Si(111) with CH3 chemisorbed on all top-layer Si atoms, one per atom, Cl atom (in ClF, which has no bond to the surface; bonded to F) of reacted ClF3 (split into ClF (with no bond to the surface), CH3F (with CH3 from the slab, with no bond to the surface) and F (on Si)), θ = 0.87 nm⁻² | r²SCAN+rVV10 (remark: other products may be lower) | bond length Cl-F: 1.66 Å | height above the adsorbate-free surface's top heavy atom: 3.3 Å